DFT results

At the HISS level, the (110) CdNaAs surface in F-43m (9.2 Å slab) shows a theoretical E_g of 1.05 eV.

According to PET-OMat-S (machine-learned potential), CuSbTe in Pnma has an arithmetic mean of the Voigt and Reuss shear moduli of 15.94 GPa, a polycrystalline Young's modulus (Hill) of 42.65 GPa, a Poisson's ratio ν_H in the Hill approximation of 0.338, a longitudinal acoustic velocity (polycrystalline average) of 3.304 km/s, a polycrystalline transverse sound velocity of 1.634 km/s and a θ_D from the mean sound velocity of 177.7 K.